First-principles data

With DFT (r2SCAN), we obtain for the (01-12) surface of Ta6Fe7 (space group R-3m) (ending in Ta over Fe and Ta2Fe2) an E_vac − EF of 4.29 eV.

Calculations on the (001) surface of YCr2SiC (space group Cmcm) (ending in YSi over Cr) with DFT (r2SCAN) yield an E_vac − EF of 3.57 eV.